Calculated properties

Calculations on TlBiO4 in I41md with DFT-r2SCAN yield a theoretical density of 9.29 g/cm3, an energy relative to the most stable decomposition products of 67 meV per atom, a cohesive energy of 3.43 eV atom⁻¹ and a D(EF) of 0.17 per eV per atom.

With r2SCAN+rVV10, we obtain for Sr2VO4F in P21/c, #14 an E_f of -3.38 eV atom⁻¹.

Calculations on Li2V(PO4)F2 in Pnma, #62 with r2SCAN+U yield a theoretical density of 3.22 g/cm3 and an energy relative to the most stable decomposition products of 17 meV per atom.

Calculations on a (001)-oriented surface of MnPt2 in I4/mmm, #139 with DFT-r2SCAN yield a surface formation energy of 1.55 J/m2.